DFT results

Fe3CoPt2Ni2 (space group Pmmm), Al substituting for Fe (next to 4 Fe, 4 Ni and 4 Pt), 1 in 12 by DFT-PBEsol → energy of substitution -1.50 eV
La2Ag4ZnAl3 (space group C222), Si at the Al position (SiAl) (4-fold site), 1 of 9 replaced by DFT-HSE06 → energy of substitution -0.02 eV
TiPtS4 (space group P-3m1), Ga at the Pt position (GaPt), 1 of 6 replaced by HSE06+D3(BJ) (remark: doubtful: it includes the strain energy of another functional's geometry) → energy of substitution 0.03 eV
TiIrZn2 (space group F-43m), Ta substituting for Ti, 1 in 8 by optB88-vdW (remark: doubtful: it includes the strain energy of another functional's geometry) → energy of substitution 0.62 eV